DFT results

Within DFT (PBEsol), Al$_{7}$PAs$_{6}$ (R3m) is found to have a formation energy of -0.45 eV atom⁻¹.
Within DFT (PBEsol), chalcopyrite AgInS$_{2}$ (I$\bar{4}$2d) (-1% [110] uniaxial strain) (remark: doubtful: the gap is so narrow that the bands may be inverted) is found to have an electron effective mass of 0.06 mₑ.
Within MS2, Mg$_{2}$MnSe$_{3}$ (Imm2) (remark: doubtful) is found to have an electron effective mass of 1.05 mₑ.
Within SCAN+rVV10, Au$_{3}$InSn$_{2}$ (P4mm) (remark: doubtful: it includes the strain energy of another functional's geometry) is found to have a formation energy of -0.07 eV atom⁻¹.
ScIn$_{2}$Al$_{2}$N$_{5}$ (R3m) (R3m ordering, 10% unlike pairs) was studied in GAM (remark: doubtful: it includes the strain energy of another functional's geometry), where its energy relative to the R3m ordering with 20% unlike pairs equals -3.817 meV/atom.
Sc$_{4}$BiSe$_{3}$ (Pmmm) (+2.4% [010] uniaxial strain) was studied in r2SCAN meta-GGA, where its mean atomic volume equals 22.5 Å³/atom.
BiSbO$_{2}$Se (Cmmm) was studied in r2SCAN meta-GGA, where its longest center-to-vertex distance in the Bi coordination polyhedron equals 2.365 Å.
Mg3Hg3Se4Te2 (P3m1) was studied in r2SCAN+rVV10 (remark: doubtful: it includes the strain energy of another functional's geometry), where its formation energy equals -0.72 eV atom⁻¹.
Within GAM, Hg4ZnSe2Te3 (R3m) is found to have a formation energy of -0.09 eV atom⁻¹.
Mg$_{2}$Pt$_{4}$B (Cmmm) (under 6 GPa) was studied in vdW-DF3-opt1, where its calculated electronic band gap equals 0.00 eV.
Fe3Pd8 (C2/m) was studied in HSE06 hybrid DFT, where its electronic DOS in a window of about ±0.4 eV centered on the Fermi energy equals 0.376 states/eV per atom, its spin polarization around the Fermi energy equals -42.51 % and its maximum atom-resolved spin moment equals 3.794 μ_B.
Ru8Ge (I4/mmm) was studied in DFT (PBEsol), where its mean atomic volume equals 13.5 Å³/atom.
Within DFT-LDA, ScIn$_{2}$AlGaN$_{5}$ (Cm) is found to have a mean atomic volume of 13.0 Å³/atom.
Within r2SCAN meta-GGA, V$_{2}$MnAl (P4$_{2}$/mmc) (same cell size and shape as V$_{2}$MoAl) is found to have an electronic DOS in a window of about ±0.2 eV centered on the Fermi energy of 0.636 states/eV per atom.
Within DFT (PBEsol), Cd2InSbO6 (R3) is found to have a θ$_{D}$^el of 421.2 K.
Within HSE06 hybrid DFT, SrCuO$_{2}$ (Cmcm) (+2% [010] uniaxial strain) is found to have a maximum atom-resolved spin moment of 0.717 μ_B, a strain energy of 2.128 meV/atom and a uniaxial stress (+ tensile, − compressive) of 2.432 GPa.